Compound & System & Theory & Remark & Size of its energy difference between the two domains [eV] \\
\hline
La in place of Zr at the 180° domain wall on (100) in polar orthorhombic (Pca21) ZrO2 & with the tetragonal pattern kept and the polar layers in register, charge -1, defect at (0, 0, 0) of the non-polar parent's cell, one defect per 51 Å² of wall & LDA on r2SCAN+rVV10 geometries & not checked against measurements; uncorrected for its images' field, which can attract the wall & 0.007 \\
ferroelectric Pca21 Hf0.5Zr0.5O2 with the Al_Hf–V_O pair at a head-to-tail 90° (011) domain wall & a twin that exchanges b and c, by the operation (a,c,b), cations ordered in planes that alternate along a, charge +1, defect at (0, 0, 0) and (0.25, -0.25, -0.25) of the non-polar parent's cell, 3-fold O site, one defect per 75 Å² of wall & r2SCAN+rVV10 & not checked against measurements; the periodic cell distorts the wall's potential step; uncorrected for its images' field, which can attract the wall & 0.000 \\
Y in place of Zr paired with a vacancy of O at the 180° domain wall on (010) in polar orthorhombic (Pca21) ZrO2 & with the tetragonal pattern reversed and the polar layers in register, which is locally Pbca, charge +1, defect at (0, 0, 0) and (0.25, -0.25, -0.25) of the non-polar parent's cell, 3-fold O site, one defect per 54 Å² of wall & HSE06 on r2SCAN+rVV10 geometries & not checked against measurements; the defect partly reverses its neighbours; the defect changes its form as the wall passes; uncorrected for its images' field, which can attract the wall & 0.150 \\
a vacancy of O at the head-to-tail 90° domain wall on (011) in polar orthorhombic (Pca21) HfO2 & a twin that exchanges b and c, by the operation (a,c,b), charge +2, defect at (0.25, 0.75, 0.75) of the non-polar parent's cell, 3-fold O site, one defect per 74 Å² of wall & HSE06 on r2SCAN+rVV10 geometries & not checked against measurements; the periodic cell distorts the wall's potential step; uncorrected for its images' field, which can attract the wall & 0.001 \\
Mg in place of Al at the 180° domain wall on (10-10) in wurtzite AlN & the zigzag inversion boundary IDB*, at -2% biaxial strain across the polar axis, charge -1, one defect per 92 Å² of wall & HSE06 on r2SCAN+rVV10 geometries & not checked against measurements; uncorrected for its images' field, which can attract the wall & 0.000 \\
P in place of N at the 180° domain wall on (21-30) in wurtzite AlN & an IDB* with a kink every 2½ cells, whose step moves those kinks, charge 0, one defect per 82 Å² of wall & r2SCAN on r2SCAN+rVV10 geometries & not checked against measurements & 0.000 \\
La in place of Hf paired with a vacancy of O at the head-to-tail 90° domain wall on (011) in polar orthorhombic (Pca21) HfO2 & a twin that exchanges b and c, by the operation (a,c,b), charge +1, defect at (0.5, 0, 0.5) and (0.25, -0.25, 0.75) of the non-polar parent's cell, 3-fold O site, one defect per 74 Å² of wall & r2SCAN+rVV10 & not checked against measurements; the periodic cell distorts the wall's potential step; uncorrected for its images' field, which can attract the wall & 0.326 \\
polar orthorhombic Pca2₁ HfO2 with Y on an Hf site paired with a vacant O site at the 180° domain wall on (010) & same sign of tetragonal distortion in both domains, no polar-layer offset, defect of charge +1 at fractional coordinates (0, 0, 0) and (-0.25, -0.25, -0.25) of the paraelectric parent, 3-coordinated oxygen site, wall area 53 Å² per defect & PBEsol on r2SCAN+rVV10 geometries & not checked against measurements; uncorrected for its images' field, which can attract the wall; the defect changes its form as the wall passes & 0.072 \\
polar orthorhombic Pca2₁ HfO2 with Gd on an Hf site paired with a vacant O site at the 180° domain wall on (010) & same sign of tetragonal distortion in both domains, no polar-layer offset, defect of charge +1 at fractional coordinates (0, 0, 0) and (0.25, -0.25, -0.25) of the paraelectric parent, 3-coordinated oxygen site, wall area 53 Å² per defect & HSE06 on r2SCAN+rVV10 geometries & not checked against measurements; the defect's form is only metastable; uncorrected for its images' field, which can attract the wall; the defect changes its form as the wall passes & 0.127 \\
Y in place of Hf paired with a vacancy of O at the 180° domain wall on (010) in polar orthorhombic (Pca21) Hf0.5Zr0.5O2 & with the tetragonal pattern kept and the polar layers in register, cations ordered in planes that alternate along c, charge +1, defect at (0, 0, 0) and (-0.25, -0.25, 0.25) of the non-polar parent's cell, 3-fold O site, one defect per 53 Å² of wall & LDA on r2SCAN+rVV10 geometries & not checked against measurements; uncorrected for its images' field, which can attract the wall & 0.053 \\
Al dopant on the Hf site at the 180° (100) domain wall in orthorhombic Pca2_1 HfO2 & with the tetragonal pattern reversed and the polar layers in register, charge -1, defect at (0, 0, 0) of the non-polar parent's cell, one defect per 51 Å² of wall & HSE06 on r2SCAN+rVV10 geometries & not checked against measurements; uncorrected for its images' field, which can attract the wall & 0.007 \\
polar orthorhombic Pca2₁ HfO2 with Sr on an Hf site paired with a vacant O site at the 180° domain wall on (100) & with the tetragonal pattern reversed and the polar layers in register, charge 0, defect at (0, 0, 0) and (0.25, -0.25, 0.25) of the non-polar parent's cell, 3-fold O site, one defect per 51 Å² of wall & r2SCAN+rVV10 & not checked against measurements & 0.009 \\
N dopant on the O site at the 180° (010) domain wall in orthorhombic Pca2_1 Hf0.5Zr0.5O2 & unchanged tetragonal pattern, no offset of the polar layers, alternating (001) cation layers, defect of charge -1 at (0.25, 0.75, 0.25) in the nonpolar parent's unit cell, 3-coordinated O site, one defect per 53 Å² of domain wall & PBEsol on r2SCAN+rVV10 geometries & not checked against measurements; uncorrected for its images' field, which can attract the wall & 0.024 \\
Si dopant on the Hf site at the 180° (100) domain wall in orthorhombic Pca2_1 HfO2 & unflipped tetragonal distortion, zero polar-layer shift across the wall, q = 0, defect at x = 0.5, y = 0, z = 0.5 of the nonpolar parent cell, areal density 1/(51 Å²) on the wall & r2SCAN+rVV10 & not checked against measurements & 0.000 \\
Si dopant on the Hf site at the 180° (010) domain wall in orthorhombic Pca2_1 Hf0.5Zr0.5O2 & with the tetragonal pattern kept and the polar layers in register, cations ordered in planes that alternate along c, at +1% biaxial strain across the polar axis, charge 0, defect at (0, 0, 0) of the non-polar parent's cell, one defect per 53 Å² of wall & PBEsol on r2SCAN+rVV10 geometries & not checked against measurements; the defect partly reverses its neighbours & 0.001 \\
polar orthorhombic Pca2₁ Hf0.5Zr0.5O2 with La on an Hf site paired with a vacant O site at the 180° domain wall on (110) & tetragonal mode changes sign, polar-layer registry maintained, [001] cation ordering in alternating layers, defect charge +1, coordinates (0, 0, 0) and (0.25, -0.25, 0.25) referred to the paraelectric parent cell, 3-fold coordinated oxygen position, one complex in 74 Å² of wall & LDA on r2SCAN+rVV10 geometries & not checked against measurements; the defect changes its form as the wall passes; uncorrected for its images' field, which can attract the wall & 0.000 \\
vacant O site at the 180° domain wall lying in the (100) plane of the polar o-phase (Pca2₁) of Hf0.5Zr0.5O2 & unchanged tetragonal pattern, no offset of the polar layers, alternating (001) cation layers, defect of charge +2 at (0.25, 0.75, 0.25) in the nonpolar parent's unit cell, 3-coordinated O site, one defect per 51 Å² of domain wall & PBEsol on r2SCAN+rVV10 geometries & not checked against measurements; the defect changes its form as the wall passes; the periodic cell distorts the wall's potential step; uncorrected for its images' field, which can attract the wall & 0.056 \\
wurtzite AlN with As replacing N at the 180° domain wall on (21-30) & IDB* model, kink interval 2½ cells, step mechanism: kink motion, charge: 0, wall area per defect: 82 Å² & PBEsol on r2SCAN+rVV10 geometries & not checked against measurements & 0.000 \\
a vacancy of O at the 180° domain wall on (100) in polar orthorhombic (Pca21) ZrO2 & with the tetragonal pattern reversed and the polar layers in register, charge +2, defect at (0.25, 0.75, 0.25) of the non-polar parent's cell, 3-fold O site, one defect per 51 Å² of wall & HSE06 on r2SCAN+rVV10 geometries & not checked against measurements; uncorrected for its images' field, which can attract the wall & 0.001 \\
N in place of O at the 180° domain wall on (100) in polar orthorhombic (Pca21) HfO2 & with the tetragonal pattern kept and the polar layers in register, charge -1, defect at (0.25, 0.75, 0.25) of the non-polar parent's cell, 3-fold O site, one defect per 51 Å² of wall & HSE06 on r2SCAN+rVV10 geometries & not checked against measurements; uncorrected for its images' field, which can attract the wall & 0.001 \\
wurtzite AlN with Gd replacing Al at the 180° domain wall on (21-30) & IDB* model, kink interval 2½ cells, step mechanism: kink motion, charge: 0, wall area per defect: 82 Å² & LDA on r2SCAN+rVV10 geometries & not checked against measurements & 0.000 \\
Ce dopant on the Hf site at the 180° (100) domain wall in orthorhombic Pca2_1 Hf0.5Zr0.5O2 & with the tetragonal pattern reversed and the polar layers in register, cations ordered in planes that alternate along c, charge 0, defect at (0, 0, 0) of the non-polar parent's cell, one defect per 51 Å² of wall & LDA on r2SCAN+rVV10 geometries & not checked against measurements & 0.002 \\
polar orthorhombic Pca2₁ ZrO2 with Al on an Zr site paired with a vacant O site at the 180° domain wall on (010) & same sign of tetragonal distortion in both domains, no polar-layer offset, defect of charge +1 at fractional coordinates (0, 0, 0) and (-0.25, -0.25, 0.25) of the paraelectric parent, 3-coordinated oxygen site, wall area 54 Å² per defect & LDA on r2SCAN+rVV10 geometries & not checked against measurements; uncorrected for its images' field, which can attract the wall & 0.110 \\
La in place of Al at the 180° domain wall on (21-30) in wurtzite AlN & an IDB* with a kink every 2½ cells, whose step moves those kinks, charge 0, one defect per 82 Å² of wall & HSE06 on r2SCAN+rVV10 geometries & not checked against measurements & 0.000 \\